{"formula": "Ba2Bi2O5", "sg": "P2_1/c", "xc": "an optimally tuned hybrid (PBE-based, with a spin-orbit correction)", "calculated direct–fundamental bandgap difference (optimally tuned hybrid functional) [eV]": 0.11}
{"formula": "Br2CsF", "sg": "P-6m2", "xc": "an optimally tuned hybrid (PBE-based, with a spin-orbit correction)", "calculated direct–fundamental bandgap difference (optimally tuned hybrid functional) [eV]": 0.00}
{"formula": "cesium tetrabromopalladate(II)", "sg": "P4/mmm", "xc": "an optimally tuned hybrid (PBE-based, with a spin-orbit correction)", "calculated direct–fundamental bandgap difference (optimally tuned hybrid functional) [eV]": 0.08}
{"formula": "ZnAl2Se4", "sg": "I-4", "xc": "an optimally tuned hybrid (PBE-based, with a spin-orbit correction)", "calculated direct–fundamental bandgap difference (optimally tuned hybrid functional) [eV]": 0.00}
{"formula": "HfO4Sn", "sg": "Cmmm", "xc": "an optimally tuned hybrid (PBE-based, with a spin-orbit correction)", "calculated direct–fundamental bandgap difference (optimally tuned hybrid functional) [eV]": 0.00}
{"formula": "BeK2O2", "sg": "P2_1/c", "xc": "an optimally tuned hybrid (PBE-based)", "calculated direct–fundamental bandgap difference (optimally tuned hybrid functional) [eV]": 0.16, "optimally tuned α_SR [%]": 31.6, "⟨r²⟩ − ⟨r⟩² of the Wannier function used for tuning [Å²]": 1.72}
{"formula": "Br2CaO2Pb2", "sg": "C2/m", "xc": "an optimally tuned hybrid (PBE-based, with a spin-orbit correction)", "calculated direct–fundamental bandgap difference (optimally tuned hybrid functional) [eV]": 0.09}
{"formula": "HfS6Sn2", "sg": "P-3m1", "xc": "an optimally tuned hybrid (PBE-based, with a spin-orbit correction)", "calculated direct–fundamental bandgap difference (optimally tuned hybrid functional) [eV]": 0.58}